1. gas-phase reaction InH2(OMe) → InH + MeOH: r2SCAN-D4//PBE0-D3(BJ) (remark: not checked against measurements) enthalpy of activation at 298 K (one step) 161.5 kJ/mol
2. gas-phase reaction tmeda → CH3N(CH3)CHCH2 + HN(CH3)2, tmeda: tetramethylethylenediamine: r2SCAN-D4//PBE0-D3(BJ) (remark: the same calculation in ωB97M-V missed its lab check on main-group barriers) activation enthalpy at 298 K (one step) 249.7 kJ/mol
3. the gas-phase reaction cyclo[CH(SiH3)CHCHCHCH] → CpH + SiH2: ωB97M(2)//PBE0-D3(BJ) (remark: the same calculation in ωB97M-V missed its lab check on main-group barriers) activation enthalpy at 298 K (one step) 291.7 kJ/mol
4. gas-phase reaction MoO2Br2 + Si(OH)(OSiH3)3 → MoO2(OSi(OSiH3)3)Br + HBr, second reactant: a molecular model of a lone silanol; surface modeled: silica: ωB97M-V//ωB97X-D3(BJ) (remark: not checked against measurements) Δ‡H at 298 K (singlet PES, referenced to separated reactants) 29.1 kJ/mol